r2SCAN predicts that the (11-20) surface of Mg4IrRhGe2 (P-6m2) (8.5 Å film) has a vacuum work function of 4.16 eV. HSE06 gives the (100) surface of HfTaAu (P4/nmm) (6.9 Å film) a vacuum work function of 3.75 eV. r2SCAN predicts that the (001) BaPdSi surface (P2₁3, No. 198) (6.6 Å film) has a vacuum work function of 3.03 eV. mBEEF gives the (001) BaPt₄In₆ surface (I4̄2m, No. 121) (14.9 Å film) a vacuum work function of 4.07 eV. r2SCAN gives the (11-20) surface of AgCu3Al2 (P3m1) (8.2 Å film) a vacuum work function of 4.44 eV. mBEEF gives the (110) surface of LiNi2Si (Fm-3m) (5.8 Å film) a vacuum work function of 4.08 eV. HSE06 predicts that the (110) surface of Ag7Cu3 (P4/mmm) (8.1 Å film) has a vacuum work function of 4.08 eV. MVS predicts that the (100) LaCu₂P₂ surface (I4/mmm, No. 139) (3.9 Å film) has a vacuum work function of 3.83 eV. HSE06 predicts that a (110) film of TiPd₂Sn (about 9 Å thick, with Pt for the outermost Pd) has a vacuum work function of 4.41 eV. HSE06 predicts that a (11-20) film of Ni₂CuIn₂ (about 8 Å thick (on the ordered crystal's own axes), with Al for the outermost In) has a vacuum work function of 4.39 eV. MS0 gives the (001) Ca₂ScO₃ surface (Immm, No. 71) (14.8 Å film) a vacuum work function of 3.49 eV. vdW-DF3-opt1 gives the (110) Ca₅PdAu₄ surface (P4/mmm, No. 123) (10.0 Å film) a vacuum work function of 3.05 eV. r2SCAN gives the (112̄0) Au₃Sb₂ surface (R3̄m, No. 166) (4.0 Å film) a vacuum work function of 4.59 eV. LDA predicts that the (010) surface of MnNi5 (Cmmm) (10.5 Å film) has a vacuum work function of 4.89 eV. optB88-vdW predicts that the (001) surface of Pt2Pd8Sn (C2/m) (17.8 Å film) has a vacuum work function of 4.99 eV. r2SCAN+SOC predicts that the (10-10) surface of SrAgIn (P-62m) (6.7 Å film) has a vacuum work function of 2.53 eV.